Calculated properties

Q: What does r2SCAN meta-GGA give for Ta3Ni4 [I4/mmm]?
A: The imaginary part of the interband dielectric function at 3 eV is 25 and the imaginary part of the interband dielectric function at 5 eV is 12.

Task: estimate the r2SCAN+rVV10 result for Ag1 S3 Sb2 Te1 [R-3m, rhombohedral].
Answer: imaginary part of the interband dielectric function at 3 eV 15 and imaginary part of the interband dielectric function at 5 eV 8.9

Q: What does r2SCAN meta-GGA give for Hf4C2Sb [Cmcm]?
A: The imaginary part of the interband dielectric function at 3 eV is 13 and the imaginary part of the interband dielectric function at 5 eV is 11.

Task: estimate the r2SCAN meta-GGA result for Hf1 Mo1 Rh1 Ti1 [P4mm, tetragonal].
Answer: imaginary part of the interband dielectric function at 3 eV 17 and imaginary part of the interband dielectric function at 5 eV 13

Q: What does r2SCAN meta-GGA give for Al5 Ta1 Ti6 [Cmmm, orthorhombic]?
A: The imaginary part of the interband dielectric function at 0.5 eV is 49, the imaginary part of the interband dielectric function at 0.75 eV is 42, the imaginary part of the interband dielectric function at 1 eV is 32, the imaginary part of the interband dielectric function at 1.25 eV is 34, the imaginary part of the interband dielectric function at 1.5 eV is 34 and the imaginary part of the interband dielectric function at 2 eV is 28.

Task: estimate the r2SCAN+rVV10 result for La4Te2S3 [Cmce].
Answer: imaginary part of the interband dielectric function at 0.5 eV 37, imaginary part of the interband dielectric function at 0.75 eV 24, imaginary part of the interband dielectric function at 1 eV 10, imaginary part of the interband dielectric function at 1.25 eV 5.2, imaginary part of the interband dielectric function at 1.5 eV 3.3 and imaginary part of the interband dielectric function at 2 eV 1.9

Q: What does r2SCAN meta-GGA give for Ba3 Cu4 Si2 [C2/m, monoclinic]?
A: The imaginary part of the interband dielectric function at 0.5 eV is 46, the imaginary part of the interband dielectric function at 0.75 eV is 25, the imaginary part of the interband dielectric function at 1 eV is 18, the imaginary part of the interband dielectric function at 1.25 eV is 22, the imaginary part of the interband dielectric function at 1.5 eV is 18 and the imaginary part of the interband dielectric function at 2 eV is 13.

Task: estimate the r2SCAN meta-GGA result for Co1 Ir2 Si1 [Cmcm, orthorhombic].
Answer: imaginary part of the interband dielectric function at 0.5 eV 55, imaginary part of the interband dielectric function at 0.75 eV 37, imaginary part of the interband dielectric function at 1 eV 28, imaginary part of the interband dielectric function at 1.25 eV 23, imaginary part of the interband dielectric function at 1.5 eV 23 and imaginary part of the interband dielectric function at 2 eV 20

Q: What does r2SCAN meta-GGA give for Cu1 La2 Pd3 Si4 [P-4m2, tetragonal]?
A: The imaginary part of the interband dielectric function at 3 eV is 9.1 and the imaginary part of the interband dielectric function at 5 eV is 7.1.

Task: estimate the r2SCAN meta-GGA result for Ba1 S3 Ta1 [Pm-3m, cubic].
Answer: imaginary part of the interband dielectric function at 0.5 eV 2.4, imaginary part of the interband dielectric function at 0.75 eV 0.63, imaginary part of the interband dielectric function at 1 eV 0.26, imaginary part of the interband dielectric function at 1.25 eV 0.15, imaginary part of the interband dielectric function at 1.5 eV 0.17 and imaginary part of the interband dielectric function at 2 eV 1.3

Q: What does r2SCAN+rVV10 give for Ni1 Sn1 Te4 [P2/m, monoclinic]?
A: The imaginary part of the interband dielectric function at 0.5 eV is 57, the imaginary part of the interband dielectric function at 0.75 eV is 44, the imaginary part of the interband dielectric function at 1 eV is 41, the imaginary part of the interband dielectric function at 1.25 eV is 40, the imaginary part of the interband dielectric function at 1.5 eV is 29 and the imaginary part of the interband dielectric function at 2 eV is 20.

Q: What does r2SCAN meta-GGA give for Ag5 F4 S1 [I4/m, tetragonal]?
A: The imaginary part of the interband dielectric function at 0.5 eV is 6.8, the imaginary part of the interband dielectric function at 0.75 eV is 0.12, the imaginary part of the interband dielectric function at 1 eV is 3.4, the imaginary part of the interband dielectric function at 1.25 eV is 6.1, the imaginary part of the interband dielectric function at 1.5 eV is 3.7 and the imaginary part of the interband dielectric function at 2 eV is 1.8.

Task: estimate the r2SCAN meta-GGA result for Co2 Ni4 Sc1 [I4/mmm, tetragonal].
Answer: imaginary part of the interband dielectric function at 3 eV 16 and imaginary part of the interband dielectric function at 5 eV 6.4

Q: What does r2SCAN meta-GGA give for Mo1 Rh6 V1 [P4/mmm, tetragonal]?
A: The imaginary part of the interband dielectric function at 0.5 eV is 37, the imaginary part of the interband dielectric function at 0.75 eV is 67, the imaginary part of the interband dielectric function at 1 eV is 97, the imaginary part of the interband dielectric function at 1.25 eV is 80, the imaginary part of the interband dielectric function at 1.5 eV is 66 and the imaginary part of the interband dielectric function at 2 eV is 67.

Task: estimate the r2SCAN meta-GGA result for Ge3 La2 O2 Sc4 [I4/mmm, tetragonal].
Answer: imaginary part of the interband dielectric function at 3 eV 11 and imaginary part of the interband dielectric function at 5 eV 7.6

Q: What does r2SCAN meta-GGA give for Pt4 Sr1 Y1 [F-43m, cubic]?
A: The imaginary part of the interband dielectric function at 3 eV is 13 and the imaginary part of the interband dielectric function at 5 eV is 5.1.

Task: estimate the r2SCAN meta-GGA result for La2Pd3AuP4 [P-4m2].
Answer: imaginary part of the interband dielectric function at 3 eV 12 and imaginary part of the interband dielectric function at 5 eV 7.6

Q: What does r2SCAN meta-GGA give for Co7 Ge6 Ti4 [Im-3m, cubic]?
A: The imaginary part of the interband dielectric function at 0.5 eV is 19, the imaginary part of the interband dielectric function at 0.75 eV is 27, the imaginary part of the interband dielectric function at 1 eV is 31, the imaginary part of the interband dielectric function at 1.25 eV is 42, the imaginary part of the interband dielectric function at 1.5 eV is 35 and the imaginary part of the interband dielectric function at 2 eV is 26.

Q: What does r2SCAN meta-GGA give for Cu1 Hf2 Rh1 [P4/mmm, tetragonal]?
A: The imaginary part of the interband dielectric function at 3 eV is 9.0 and the imaginary part of the interband dielectric function at 5 eV is 12.

Q: What does r2SCAN meta-GGA give for Ca4Mg3 [R-3]?
A: The imaginary part of the interband dielectric function at 0.5 eV is 59, the imaginary part of the interband dielectric function at 0.75 eV is 36, the imaginary part of the interband dielectric function at 1 eV is 19, the imaginary part of the interband dielectric function at 1.25 eV is 12, the imaginary part of the interband dielectric function at 1.5 eV is 8.6 and the imaginary part of the interband dielectric function at 2 eV is 5.4.

Q: What does r2SCAN meta-GGA give for BaZn2Ga [R-3m]?
A: The imaginary part of the interband dielectric function at 3 eV is 12 and the imaginary part of the interband dielectric function at 5 eV is 5.2.

Task: estimate the r2SCAN meta-GGA result for In1 S3 Sn2 [Immm, orthorhombic].
Answer: imaginary part of the interband dielectric function at 0.5 eV 1.4, imaginary part of the interband dielectric function at 0.75 eV 6.1, imaginary part of the interband dielectric function at 1 eV 34, imaginary part of the interband dielectric function at 1.25 eV 13, imaginary part of the interband dielectric function at 1.5 eV 12 and imaginary part of the interband dielectric function at 2 eV 17

Q: What does r2SCAN meta-GGA give for Mo1 Pt4 Rh2 [C2/m, monoclinic]?
A: The imaginary part of the interband dielectric function at 3 eV is 18 and the imaginary part of the interband dielectric function at 5 eV is 6.0.

Q: What does r2SCAN meta-GGA give for LaNiPdGa [R3m]?
A: The imaginary part of the interband dielectric function at 3 eV is 9.8 and the imaginary part of the interband dielectric function at 5 eV is 5.9.

Task: estimate the r2SCAN+rVV10 result for Bi3 Se1 Te2 [P-3m1, trigonal].
Answer: imaginary part of the interband dielectric function at 3 eV 26 and imaginary part of the interband dielectric function at 5 eV 2.5

Task: estimate the r2SCAN meta-GGA result for Au1 Ca2 Ga4 Ir3 [P-4m2, tetragonal].
Answer: imaginary part of the interband dielectric function at 0.5 eV 73, imaginary part of the interband dielectric function at 0.75 eV 75, imaginary part of the interband dielectric function at 1 eV 48, imaginary part of the interband dielectric function at 1.25 eV 31, imaginary part of the interband dielectric function at 1.5 eV 24 and imaginary part of the interband dielectric function at 2 eV 20

Task: estimate the r2SCAN meta-GGA result for Ag3 Ca2 Sn4 Zn1 [P-4m2, tetragonal].
Answer: imaginary part of the interband dielectric function at 0.5 eV 48, imaginary part of the interband dielectric function at 0.75 eV 33, imaginary part of the interband dielectric function at 1 eV 20, imaginary part of the interband dielectric function at 1.25 eV 18, imaginary part of the interband dielectric function at 1.5 eV 20 and imaginary part of the interband dielectric function at 2 eV 17

Task: estimate the r2SCAN meta-GGA result for Ir2 Sc1 Zn1 [P4/mmm, tetragonal].
Answer: imaginary part of the interband dielectric function at 0.5 eV 20, imaginary part of the interband dielectric function at 0.75 eV 9.7, imaginary part of the interband dielectric function at 1 eV 9.4, imaginary part of the interband dielectric function at 1.25 eV 12, imaginary part of the interband dielectric function at 1.5 eV 14 and imaginary part of the interband dielectric function at 2 eV 24

Task: estimate the r2SCAN meta-GGA result for Mg2 Rh1 [Pnma, orthorhombic].
Answer: imaginary part of the interband dielectric function at 0.5 eV 49, imaginary part of the interband dielectric function at 0.75 eV 23, imaginary part of the interband dielectric function at 1 eV 29, imaginary part of the interband dielectric function at 1.25 eV 35, imaginary part of the interband dielectric function at 1.5 eV 24 and imaginary part of the interband dielectric function at 2 eV 12

Task: estimate the r2SCAN meta-GGA result for Al5 Cu1 Y6 [Cmmm, orthorhombic].
Answer: imaginary part of the interband dielectric function at 3 eV 15 and imaginary part of the interband dielectric function at 5 eV 4.8

Q: What does r2SCAN meta-GGA give for Ag2 Mg1 [I4/mmm, tetragonal]?
A: The imaginary part of the interband dielectric function at 3 eV is 6.4 and the imaginary part of the interband dielectric function at 5 eV is 3.4.

Q: What does r2SCAN meta-GGA give for Cu1 Ga1 Mg1 [Pnma, orthorhombic]?
A: The imaginary part of the interband dielectric function at 3 eV is 15 and the imaginary part of the interband dielectric function at 5 eV is 3.7.